Calculated properties

- single W adatom on Mn-substituted Cu(111) (Mn in 1/4 of the top layer): DFT (PBEsol) (remark: not checked against measurements; a lower route may have been missed; functionals disagree on its spin; the added element's arrangement is assumed) lowest hopping diffusion barrier 1.292 eV
- one Ag adatom on a single-layer h-BN sheet: DFT (PBEsol) (remark: the same calculation in r2SCAN+rVV10 missed its lab check on barriers) lowest hopping diffusion barrier 0.011 eV
- single Mo adatom on Ga-substituted Al(111) (Ga in 1/4 of the top layer): RPBE (remark: not checked against measurements; the adatom is only metastable, as it can enter the surface; a lower route may have been missed; the adatom is metastable, as it's lower once it enters or rearranges the surface; functionals disagree on its spin; the added element's arrangement is assumed) lowest hopping diffusion barrier 0.442 eV